Calculated properties

## substitutionally Nb-doped MgZnO2 (Pmc21), Nb_Mg on 3.12% of the Mg sites, 6.6×10²⁰ cm⁻³, ordered alloy, periodic array of neutral dopants, at the undoped r2SCAN lattice, no spin-orbit coupling
r²SCAN results
remark: not checked against measurements
mean energy of the lowest majority-spin Nb d level in the conduction band above the valence band edge: 3.04 eV
lower edge of the lowest majority-spin Nb d band in the conduction band relative to the VBM: 2.99 eV
top of the lowest niobium d level, majority spin, in the conduction band, above the valence band edge: 3.06 eV
electron filling of the lowest-lying majority-spin niobium d level within the conduction band: 100 %
PDOS weight on Nb of the lowest majority-spin Nb-d conduction-band level: 78 %